Relaxed structures from a DFT study of interstitial Li near the interface of amorphous Al2O3 on amorphous InGa3Zn2O8

They can include metastable forms and reference structures, such as a clean host or a free molecule. Learned potentials proposed many of the starting structures, and made any amorphous part.

A periodic cell (Al52Ga30In10LiO158Zn20, net moment 1 μB), relaxed in r2SCAN:
271
Lattice="11 0 0 0 11 0 0 0 25.3497" pbc="T T T"
O 7.874 9.366 0.166
Ga 8.247 3.724 0.333
O 0.258 9.854 0.261
In 2.493 3.877 0.503
Zn 3.583 0.625 0.68
O 5.597 7.202 0.691
Zn 7.592 0.303 0.752
Ga 5.524 5.26 0.942
Ga 9.567 9.034 0.935
Ga 3.433 7.366 0.987
O 3.668 5.479 1.131
O 5.86 3.162 1.203
O 8.997 5.366 1.185
O 1.502 7.711 1.168
In 0.113 6.131 1.469
O 3.012 2.237 1.682
O 8.945 2.704 1.698
O 3.284 10.007 1.666
O 0.362 0.864 1.819
Zn 10.892 2.75 1.788
Zn 1.405 9.76 1.91
O 8.973 10.496 2.128
O 6.265 0.307 2.175
O 0.875 4.312 2.337
O 9.857 7.742 2.324
Ga 6.036 2.05 2.627
O 6 5.493 2.775
Zn 8.285 6.344 2.768
O 3.924 7.773 2.778
O 7.255 7.964 3.065
Ga 10.242 0.291 3.241
Zn 8.715 3.595 3.369
Ga 5.621 7.263 3.359
Ga 3.835 9.774 3.407
Ga 2.84 1.953 3.473
In 7.273 9.975 3.492
O 0.369 9.757 3.623
O 0.909 6.613 3.731
O 4.651 2.497 3.864
Zn 4.797 4.539 3.913
O 7.257 2.398 3.973
Ga 10.694 8.008 3.977
O 2.846 0.254 4.066
Ga 1.306 4.702 4.107
O 10.008 1.861 4.281
O 8.725 5.211 4.309
Zn 2.757 7.075 4.296
O 5.397 9.694 4.369
O 1.787 2.869 4.624
O 3.111 5.179 4.652
O 8.736 10.65 4.88
O 2.933 8.836 5.028
Zn 1.613 10.293 5.142
Ga 8.316 1.48 5.239
O 5.173 7.176 5.173
Ga 5.52 2.406 5.564
O 5.915 4.226 5.609
O 10.061 7.939 5.66
O 0.541 4.665 5.83
Zn 10.695 2.879 5.917
Ga 4.602 8.805 5.975
O 6.659 1.056 6.092
In 7.823 4.978 6.229
Zn 4.821 5.805 6.414
O 8.743 2.841 6.507
In 2.455 3.809 6.58
Zn 10.777 6.281 6.649
O 4.074 2.393 6.735
In 9.159 9.548 6.705
O 0.572 10.256 6.707
O 4.541 10.407 6.983
O 7.121 9.126 7.196
Ga 6.321 10.762 7.413
O 0.955 2.432 7.464
O 9.219 5.685 7.514
O 1.373 7.018 7.49
O 6.342 5.971 7.645
Zn 1.508 0.563 7.774
O 3.667 5.055 7.756
O 4.236 8.017 7.786
Ga 0.88 8.709 7.798
O 8.87 0.237 8.081
Ga 4.457 1.894 8.456
In 8.048 2.207 8.498
O 10.14 8.826 8.493
O 6.141 1.149 8.695
Zn 2.938 6.682 8.702
Ga 3.873 9.76 8.675
In 6.215 7.793 8.764
O 3.159 0.709 8.898
O 2.047 9.493 8.936
Ga 5.483 4.803 8.96
O 7.153 3.984 9.148
Ga 0.386 2.729 9.242
Zn 8.802 5.126 9.295
O 9.663 3.211 9.543
O 5.524 9.692 9.601
O 0.265 0.863 9.737
O 4.529 3.269 9.671
O 1.649 3.961 9.801
Ga 9.601 10.921 9.793
O 4.891 6.286 9.948
Ga 9.533 7.894 9.947
O 7.816 7.271 9.979
Zn 1.924 0.037 10.375
O 10.142 6.232 10.365
Zn 6.311 0.229 10.568
O 8.215 0.992 10.573
O 2.242 6.933 10.668
Ga 3.108 3.349 10.816
O 9.801 9.469 11.009
In 0.83 5.423 11.166
O 3.038 9.829 11.337
O 2.459 1.774 11.526
In 9.136 2.602 11.652
Zn 7.8 6.312 11.742
Ga 4.378 6.409 11.727
Ga 2.216 8.337 11.92
O 5.329 1.059 12.04
O 0.01 3.539 11.985
O 3.512 4.694 12.036
O 8.231 4.482 12.155
O 6.043 6.936 12.39
Zn 3.683 0.22 12.518
O 10.29 1.115 12.841
Ga 1.07 1.599 12.787
Ga 9.847 9.111 12.859
O 3.49 7.497 13.008
O 8.495 7.838 12.985
O 0.644 8.357 13.003
O 0.661 5.667 13.29
Ga 6.183 1.905 13.388
O 1.967 0.105 13.485
Ga 6.725 8.264 13.513
O 8.027 2.151 13.631
O 5.985 3.715 13.669
Al 0.083 4.081 13.697
Al 7.833 4.107 13.834
Zn 4.104 4.18 13.76
O 6.571 10.06 13.758
O 1.305 2.87 14.071
Al 0.733 7.086 14.278
O 9.715 10.049 14.439
Ga 9.46 0.973 14.586
O 9.565 4.064 14.594
O 7.513 5.624 14.793
Al 3.758 7.53 14.827
O 4.215 5.733 15.029
O 5.522 1.392 15.102
O 5.783 7.64 15.084
O 3.396 9.341 15.086
Al 2.038 10.519 15.113
O 2.109 6.832 15.297
O 10.366 7.321 15.331
Al 6.494 10.877 15.288
O 3.31 3.463 15.505
Al 5.892 5.813 15.613
Al 8.802 6.531 15.698
Al 1.494 2.548 15.835
O 8.081 0.411 15.899
O 10.573 1.935 15.916
Al 2.569 5.161 15.891
Al 9.981 9.036 15.947
O 2.339 0.991 16.031
O 0.723 9.701 16.012
Al 4.823 2.733 16.149
O 0.872 4.32 16.094
O 8.295 8.242 16.079
Al 9.9 3.626 16.382
O 5.861 4.153 16.473
O 5.782 9.846 16.504
Al 6.62 8.242 16.711
Al 4.114 9.409 16.718
O 8.175 2.926 16.936
O 9.06 5.239 16.925
O 4.12 7.698 17.017
O 6.731 6.4 17.172
Al 7.385 4.469 17.345
Al 8.046 1.267 17.451
O 2.704 5.34 17.639
O 4.395 2.001 17.658
Al 1.235 9.68 17.73
O 2.986 10.252 17.655
O 1.636 2.576 17.79
Al 2.777 1.079 17.906
O 10.256 9.17 18.046
Al 2.952 7.022 18.146
O 10.402 3.523 18.217
O 1.493 8.015 18.194
O 6.612 0.68 18.31
Al 1.25 4.379 18.259
O 6.911 8.575 18.44
O 9.441 0.864 18.461
Al 0.011 1.843 18.505
O 0.982 0.24 18.562
O 0.217 5.807 18.582
Al 9.557 5.124 18.923
Al 7.329 6.879 18.913
Al 10.832 7.518 18.875
O 7.615 4.828 19.072
O 9.079 6.936 19.062
Al 5.227 1.625 19.207
Al 6.45 10.115 19.314
Al 9.541 10.296 19.309
O 3.487 1.003 19.67
O 4.817 9.397 19.67
O 3.524 6.84 19.789
O 6.07 2.964 20.139
O 1.891 4.259 20.072
O 6.054 6.479 20.093
O 0.527 1.915 20.224
O 8.027 10.127 20.173
Al 1.08 0.194 20.442
Al 6.28 4.745 20.528
O 5.8 0.519 20.62
O 0.256 7.666 20.603
Al 4.978 7.857 20.642
O 2.212 9.796 20.59
O 9.887 4.824 20.663
O 10.526 10.378 20.736
Al 3.882 10.548 20.668
Al 2.974 5.498 20.785
Al 1.266 3.073 21.26
O 4.421 4.642 21.39
Al 0.026 6.062 21.411
Al 6.641 1.877 21.5
Al 1.816 8.216 21.509
O 6.319 8.6 21.638
Al 7.633 9.651 21.824
O 1.78 6.248 21.868
O 3.651 8.194 21.898
O 8.357 2.341 22.029
O 7.356 4.864 22.019
O 1.095 0.439 22.249
Al 9.102 4.134 22.154
O 2.676 2.553 22.302
O 0.13 3.694 22.449
O 3.98 10.995 22.481
O 9.141 9.209 22.64
Al 10.72 10.254 22.551
Al 4.168 3.454 22.679
O 7.138 0.129 22.845
O 9.908 6.207 22.758
O 5.675 2.518 22.852
O 0.841 8.838 23.02
Al 2.539 0.89 23.051
Al 6.703 5.744 23.418
O 5.146 6.412 23.403
Al 9.343 7.686 23.431
Al 8.489 1.275 23.464
Al 4.287 7.896 23.483
Al 5.42 10.807 23.535
O 10.02 0.469 23.875
O 9.255 4.021 24.084
O 7.739 7.086 24.054
O 5.437 9.148 24.144
Al 0.035 3.873 24.165
O 4.069 3.498 24.453
O 2.932 7.984 24.604
O 2.126 0.564 24.699
Al 5.708 2.604 24.769
O 6.676 4.601 24.843
Li 9.268 5.865 24.776
Al 1.094 8.355 24.774
O 5.152 0.876 24.899
O 7.597 1.915 24.869
O 0.912 5.113 25.043
O 10.273 7.673 24.964
Al 6.652 8.192 25.037
O 0.456 2.524 25.18
Al 0.42 0.699 25.268

A periodic cell (Al52Ga30In10LiO158Zn20, charge +1), relaxed in r2SCAN:
271
Lattice="11 0 0 0 11 0 0 0 25.3497" pbc="T T T"
O 7.869 9.36 0.179
Ga 8.249 3.718 0.342
O 0.251 9.856 0.273
In 2.5 3.88 0.501
Zn 7.567 0.288 0.746
Zn 3.58 0.628 0.676
O 5.61 7.212 0.727
Ga 5.528 5.267 0.945
Ga 9.565 9.032 0.938
Ga 3.432 7.367 0.991
O 3.671 5.481 1.141
O 5.87 3.159 1.213
O 8.999 5.365 1.206
O 1.501 7.714 1.174
In 0.111 6.135 1.461
O 3.01 2.241 1.687
O 8.944 2.707 1.719
O 3.28 10.021 1.679
O 0.359 0.873 1.823
Zn 10.893 2.759 1.786
Zn 1.404 9.756 1.91
O 8.964 10.491 2.144
O 6.264 0.305 2.19
O 9.857 7.739 2.329
O 0.862 4.322 2.351
Ga 6.037 2.048 2.634
O 5.998 5.491 2.786
Zn 8.287 6.341 2.786
O 3.916 7.779 2.785
O 7.262 7.954 3.113
Ga 10.242 0.295 3.232
Zn 8.693 3.602 3.374
Ga 5.615 7.265 3.354
Ga 3.831 9.779 3.416
Ga 2.839 1.955 3.475
In 7.271 9.969 3.498
O 0.363 9.761 3.623
O 0.911 6.619 3.752
O 4.65 2.501 3.87
Zn 4.795 4.54 3.916
O 7.25 2.391 3.994
Ga 10.694 8.014 3.977
O 2.846 0.262 4.08
Ga 1.301 4.71 4.113
O 10.007 1.838 4.302
O 8.715 5.201 4.334
Zn 2.761 7.078 4.311
O 5.393 9.697 4.376
O 1.785 2.87 4.626
O 3.11 5.173 4.663
O 8.712 10.64 4.904
O 2.923 8.846 5.035
Zn 1.603 10.303 5.14
O 5.145 7.18 5.172
Ga 8.315 1.47 5.253
Ga 5.529 2.406 5.564
O 5.915 4.228 5.621
O 10.043 7.936 5.651
O 0.539 4.654 5.839
Zn 10.7 2.869 5.917
Ga 4.592 8.811 5.98
O 6.661 1.063 6.12
In 7.81 4.967 6.254
Zn 4.803 5.813 6.416
O 8.756 2.824 6.523
In 2.458 3.801 6.571
Zn 10.765 6.279 6.638
O 4.082 2.403 6.736
In 9.15 9.54 6.712
O 0.536 10.259 6.684
O 4.535 10.41 6.983
O 7.114 9.131 7.197
O 1.385 7.02 7.431
Ga 6.308 10.76 7.433
O 0.966 2.416 7.464
O 9.216 5.677 7.518
O 6.322 5.988 7.646
Zn 1.492 0.53 7.793
O 3.648 5.058 7.753
O 4.219 8.024 7.803
Ga 0.873 8.699 7.759
O 8.879 0.222 8.106
Ga 4.461 1.905 8.457
In 8.057 2.196 8.513
O 10.14 8.77 8.455
O 6.144 1.162 8.702
Zn 2.904 6.675 8.71
Ga 3.862 9.772 8.679
In 6.199 7.803 8.769
O 3.168 0.721 8.894
O 2.018 9.547 8.87
Ga 5.473 4.813 8.957
O 7.15 3.986 9.085
Ga 0.393 2.728 9.236
Zn 8.796 5.114 9.299
O 9.674 3.211 9.551
O 5.533 9.719 9.576
O 0.268 0.867 9.734
O 4.524 3.285 9.665
O 1.633 3.965 9.811
Ga 9.6 10.946 9.823
Ga 9.524 7.895 9.932
O 4.879 6.288 9.96
O 7.798 7.309 9.977
Zn 1.936 0.052 10.376
O 10.081 6.223 10.399
Zn 6.313 0.244 10.572
O 8.218 1.019 10.578
O 2.122 6.938 10.601
Ga 3.102 3.357 10.816
O 9.813 9.474 10.984
In 0.777 5.402 11.196
O 3.05 9.8 11.279
O 2.464 1.761 11.49
In 9.173 2.618 11.684
Zn 7.863 6.325 11.742
Ga 4.457 6.376 11.761
Ga 2.217 8.307 11.871
O 5.328 1.046 12.042
O 3.539 4.689 12.033
O 0.025 3.547 12.063
O 8.206 4.472 12.126
O 6.097 6.925 12.404
Zn 3.694 0.177 12.502
O 10.299 1.071 12.806
Ga 1.073 1.575 12.755
Ga 9.875 9.13 12.846
O 3.508 7.488 12.96
O 8.527 7.853 12.97
O 0.658 8.365 12.979
O 0.689 5.679 13.293
O 1.98 0.069 13.448
Ga 6.192 1.893 13.388
Ga 6.763 8.266 13.525
O 8.039 2.136 13.614
O 5.991 3.703 13.662
Al 0.181 4.093 13.84
Zn 4.105 4.149 13.762
Al 7.839 4.112 13.818
O 6.587 10.061 13.756
O 1.395 2.804 14.026
Al 0.743 7.106 14.268
O 9.724 10.052 14.433
Ga 9.466 0.97 14.572
O 9.553 4.053 14.573
O 7.518 5.631 14.78
Al 3.772 7.533 14.792
O 4.22 5.734 15.001
O 5.533 1.389 15.101
O 5.788 7.642 15.075
O 3.418 9.338 15.067
Al 2.053 10.511 15.091
O 2.127 6.861 15.278
O 10.375 7.327 15.324
Al 6.503 10.874 15.289
O 3.325 3.467 15.511
Al 5.895 5.815 15.603
Al 8.812 6.533 15.687
Al 1.534 2.545 15.798
O 0.851 4.335 15.835
O 8.09 0.413 15.896
O 10.586 1.941 15.886
Al 2.557 5.173 15.852
Al 9.989 9.039 15.942
O 2.355 0.981 16.017
O 0.737 9.699 15.996
Al 4.838 2.734 16.148
O 8.299 8.244 16.065
Al 9.885 3.622 16.356
O 5.87 4.158 16.465
O 5.79 9.841 16.504
Al 6.628 8.239 16.709
Al 4.122 9.395 16.709
O 8.183 2.931 16.937
O 9.072 5.243 16.916
O 4.128 7.686 17.018
O 6.74 6.4 17.166
Al 7.392 4.479 17.339
Al 8.051 1.27 17.446
O 2.648 5.332 17.606
O 3 10.248 17.646
O 4.404 2.004 17.655
O 1.648 2.616 17.741
Al 1.247 9.685 17.714
Al 2.788 1.079 17.889
O 10.264 9.182 18.036
Al 2.946 7.011 18.132
O 10.438 3.541 18.182
O 1.495 8.019 18.186
O 6.62 0.686 18.311
Al 1.282 4.371 18.367
O 6.921 8.576 18.437
O 1.004 0.258 18.535
O 9.453 0.873 18.45
Al 0.022 1.848 18.473
O 0.239 5.805 18.619
Al 9.566 5.129 18.915
Al 7.339 6.88 18.909
Al 10.841 7.528 18.871
O 9.092 6.939 19.049
O 7.627 4.832 19.068
Al 5.231 1.632 19.206
Al 6.456 10.117 19.305
Al 9.543 10.305 19.301
O 3.486 1.012 19.663
O 4.825 9.4 19.671
O 3.529 6.821 19.773
O 6.07 2.973 20.145
O 1.926 4.247 20.11
O 6.064 6.481 20.093
O 0.547 1.934 20.193
O 8.03 10.132 20.171
Al 1.093 0.208 20.424
Al 6.293 4.75 20.531
O 5.798 0.526 20.621
O 0.253 7.69 20.602
Al 4.984 7.859 20.633
O 2.221 9.807 20.591
O 9.896 4.821 20.659
O 10.536 10.395 20.722
Al 3.894 10.561 20.663
Al 2.989 5.513 20.815
Al 1.268 3.054 21.284
O 4.434 4.659 21.421
Al 0.018 6.082 21.396
Al 6.643 1.883 21.503
Al 1.815 8.228 21.507
O 6.319 8.599 21.646
Al 7.635 9.651 21.822
O 1.768 6.259 21.865
O 3.652 8.172 21.891
O 8.358 2.344 22.036
O 7.363 4.867 22.025
O 1.095 0.465 22.234
Al 9.112 4.135 22.157
O 2.685 2.554 22.321
O 0.117 3.671 22.458
Al 10.725 10.266 22.538
O 3.982 10.991 22.484
O 9.148 9.212 22.635
Al 4.177 3.454 22.691
O 9.909 6.207 22.753
O 7.142 0.126 22.85
O 5.682 2.514 22.863
O 0.848 8.857 23.023
Al 2.541 0.884 23.051
Al 6.708 5.744 23.424
Al 9.348 7.687 23.428
Al 8.492 1.274 23.466
O 5.155 6.423 23.451
Al 4.287 7.902 23.482
Al 5.424 10.808 23.536
O 10.026 0.472 23.876
O 9.255 4.031 24.1
O 7.746 7.086 24.061
Al 0.033 3.876 24.172
O 5.435 9.15 24.152
O 4.08 3.498 24.467
O 2.933 7.991 24.61
O 2.122 0.557 24.699
Al 5.715 2.601 24.778
Li 9.242 5.872 24.791
Al 1.095 8.363 24.773
O 5.162 0.871 24.911
O 7.606 1.911 24.88
O 6.683 4.604 24.857
O 10.276 7.673 24.966
Al 6.647 8.186 25.036
O 0.921 5.112 25.05
O 0.459 2.528 25.188
Al 0.416 0.701 25.267

A periodic cell (Al52Ga30In10LiO158Zn20, charge +1), relaxed in r2SCAN:
271
Lattice="11 0 0 0 11 0 0 0 25.3497" pbc="T T T"
Ga 8.381 3.694 0.233
O 7.895 9.431 0.17
Li 7.888 6.279 0.342
O 0.238 9.904 0.252
In 2.537 3.934 0.452
Zn 3.58 0.678 0.678
Zn 7.613 0.353 0.761
O 6.196 7.1 0.898
Ga 9.576 9.088 0.941
Ga 5.577 5.239 0.992
O 3.732 5.557 1.077
Ga 3.203 7.355 1.069
O 5.815 3.189 1.178
O 1.39 7.743 1.222
O 8.989 5.303 1.324
In 10.977 6.145 1.304
O 9.027 2.672 1.626
O 2.995 2.306 1.677
Zn 10.983 2.819 1.727
O 3.258 10.077 1.684
O 0.363 0.914 1.778
Zn 1.381 9.975 1.903
O 6.276 0.353 2.18
O 8.964 10.528 2.153
O 0.839 4.425 2.33
O 9.832 7.767 2.342
Ga 6.028 2.099 2.624
O 3.976 7.817 2.702
O 5.977 5.441 2.852
Zn 8.385 6.411 3.016
Ga 10.227 0.371 3.216
Zn 8.742 3.619 3.269
Ga 5.658 7.249 3.27
O 7.31 7.964 3.378
Ga 3.823 9.842 3.411
Ga 2.819 2.022 3.467
In 7.264 10.012 3.512
O 0.35 9.844 3.613
O 0.98 6.702 3.827
O 4.644 2.517 3.876
O 7.279 2.454 3.93
Zn 4.773 4.553 3.988
Ga 10.756 8.073 3.952
O 2.815 0.327 4.058
Ga 1.269 4.793 4.102
O 10 1.902 4.274
Zn 2.845 7.11 4.339
O 8.775 5.136 4.387
O 5.378 9.784 4.377
O 1.743 2.928 4.6
O 3.091 5.181 4.693
O 8.703 10.708 4.905
O 2.925 8.917 4.986
O 5.037 7.206 5.096
Zn 1.595 10.361 5.137
Ga 8.296 1.538 5.219
Ga 5.465 2.417 5.591
O 10.057 7.991 5.622
O 5.899 4.223 5.675
O 0.525 4.7 5.842
Zn 10.697 2.913 5.891
Ga 4.592 8.859 5.948
O 6.642 1.107 6.089
In 7.81 4.939 6.284
Zn 4.809 5.884 6.415
O 8.754 2.841 6.525
In 2.433 3.859 6.565
Zn 10.749 6.33 6.61
O 4.018 2.41 6.747
In 9.138 9.568 6.685
O 0.554 10.295 6.696
O 4.521 10.448 6.977
O 7.095 9.161 7.173
O 1.367 7.051 7.448
Ga 6.301 10.795 7.397
O 0.948 2.457 7.459
O 9.209 5.726 7.516
O 6.321 6.032 7.63
Zn 1.492 0.582 7.789
O 3.662 5.089 7.752
O 4.22 8.049 7.764
Ga 0.866 8.735 7.769
O 8.858 0.236 8.086
Ga 4.438 1.921 8.465
In 8.041 2.2 8.502
O 10.124 8.826 8.46
O 6.125 1.171 8.689
Zn 2.904 6.712 8.702
Ga 3.854 9.788 8.663
In 6.197 7.83 8.763
O 3.148 0.735 8.909
Ga 5.446 4.837 8.926
O 2.025 9.538 8.9
O 7.131 4.007 9.024
Ga 0.372 2.747 9.235
Zn 8.79 5.127 9.284
O 9.646 3.219 9.539
O 5.505 9.718 9.587
O 0.258 0.878 9.719
O 4.518 3.3 9.669
O 1.634 3.97 9.802
Ga 9.599 10.93 9.79
O 4.871 6.311 9.948
Ga 9.518 7.906 9.922
O 7.793 7.319 9.974
Zn 1.918 0.058 10.386
O 10.081 6.236 10.388
Zn 6.296 0.239 10.566
O 8.208 1 10.561
O 2.134 6.955 10.608
Ga 3.095 3.361 10.822
O 9.817 9.477 10.986
In 0.788 5.426 11.165
O 3.022 9.821 11.317
O 2.455 1.777 11.525
In 9.143 2.587 11.667
Zn 7.862 6.32 11.739
Ga 4.452 6.381 11.753
Ga 2.217 8.312 11.893
O 5.322 1.043 12.043
O 0.004 3.536 11.981
O 3.529 4.697 12.035
O 8.226 4.467 12.137
O 6.096 6.912 12.402
Zn 3.686 0.185 12.528
O 10.3 1.092 12.824
Ga 1.08 1.582 12.802
Ga 9.871 9.116 12.846
O 3.511 7.483 12.967
O 8.521 7.846 12.961
O 0.654 8.346 12.993
O 0.647 5.658 13.281
Ga 6.187 1.886 13.391
O 1.972 0.087 13.49
Ga 6.758 8.254 13.528
O 8.034 2.13 13.617
O 5.992 3.698 13.651
Al 0.081 4.07 13.701
Al 7.832 4.103 13.826
Zn 4.111 4.156 13.763
O 6.586 10.051 13.756
O 1.31 2.864 14.07
Al 0.728 7.074 14.273
O 9.733 10.035 14.434
Ga 9.462 0.953 14.584
O 9.561 4.045 14.592
O 7.518 5.618 14.787
Al 3.766 7.516 14.803
O 4.228 5.722 15.011
O 5.53 1.377 15.1
O 5.79 7.632 15.078
O 3.394 9.321 15.071
Al 2.028 10.493 15.123
O 2.119 6.815 15.266
O 10.363 7.296 15.33
Al 6.501 10.863 15.292
O 3.319 3.447 15.5
Al 5.899 5.806 15.617
Al 8.802 6.508 15.72
Al 1.491 2.528 15.84
O 8.091 0.386 15.902
O 10.57 1.916 15.891
Al 2.581 5.151 15.882
Al 9.983 9.01 15.946
O 2.331 0.969 16.032
O 0.718 9.67 16.032
O 0.886 4.3 16.104
O 8.297 8.23 16.077
Al 4.826 2.714 16.154
Al 9.886 3.59 16.389
O 5.863 4.139 16.469
O 5.778 9.834 16.501
Al 6.622 8.235 16.718
Al 4.111 9.39 16.705
O 8.167 2.892 16.942
O 9.052 5.203 16.931
O 4.128 7.683 17.012
O 6.739 6.394 17.172
Al 7.382 4.437 17.354
Al 8.062 1.233 17.463
O 2.72 5.335 17.626
O 4.393 1.966 17.653
O 2.976 10.216 17.653
O 1.637 2.547 17.8
Al 1.218 9.638 17.761
Al 2.77 1.042 17.909
O 10.271 9.127 18.092
O 10.394 3.475 18.215
Al 1.269 4.362 18.233
Al 2.971 7.009 18.155
O 1.497 7.976 18.234
O 6.625 0.655 18.323
O 6.935 8.574 18.443
O 9.447 0.825 18.489
O 0.988 0.212 18.59
Al 0.017 1.818 18.551
O 0.212 5.751 18.585
Al 9.559 5.073 18.95
Al 7.341 6.871 18.914
Al 10.845 7.454 18.943
O 7.59 4.801 19.081
O 9.084 6.886 19.089
Al 5.22 1.595 19.203
Al 6.474 10.106 19.341
Al 9.539 10.249 19.337
O 3.493 0.959 19.669
O 4.853 9.376 19.71
O 3.559 6.841 19.795
O 1.968 4.265 20.04
O 6.019 2.964 20.131
O 6.07 6.49 20.105
O 8.034 10.067 20.227
O 0.563 1.897 20.267
Al 1.083 0.151 20.472
Al 6.247 4.745 20.507
O 5.819 0.512 20.626
O 2.214 9.746 20.61
O 9.868 4.703 20.676
O 0.277 7.511 20.67
Al 4.998 7.853 20.682
Al 3.878 10.509 20.677
Al 3.019 5.509 20.796
O 10.531 10.33 20.762
Al 1.401 3.058 21.223
O 4.463 4.673 21.433
Al 6.633 1.882 21.468
Al 0.138 5.827 21.507
Al 1.816 8.145 21.535
O 6.316 8.559 21.746
O 1.883 6.247 21.923
O 3.672 8.165 21.938
Al 7.676 9.575 21.889
O 8.316 2.354 21.982
O 7.27 4.899 22.036
Al 8.967 4.226 22.154
O 1.103 0.39 22.279
O 2.776 2.465 22.255
O 0.505 3.98 22.401
O 4.004 10.937 22.488
Al 10.714 10.189 22.572
Al 4.205 3.429 22.669
O 9.186 9.09 22.693
O 9.882 6.044 22.753
O 7.175 0.075 22.89
O 5.703 2.495 22.859
Al 2.568 0.837 23.044
O 0.862 8.806 23.047
Al 8.495 1.322 23.436
Al 6.659 5.792 23.435
Al 9.38 7.515 23.481
Al 4.241 7.908 23.548
Al 5.447 10.785 23.538
O 5.105 6.431 23.659
O 10.017 0.494 23.859
O 9.338 3.797 23.956
O 7.708 7.142 24.02
Al 0.104 3.976 24.08
O 5.377 9.153 24.247
O 4.116 3.517 24.439
O 2.136 0.57 24.7
O 2.897 8.02 24.686
Al 5.717 2.564 24.766
Al 1.065 8.398 24.802
O 5.148 0.862 24.899
O 7.579 1.934 24.858
O 6.832 4.69 24.891
O 0.98 5.175 25.026
O 10.28 7.676 25.01
Al 6.672 8.27 25.031
O 0.536 2.6 25.109
Al 0.414 0.764 25.194
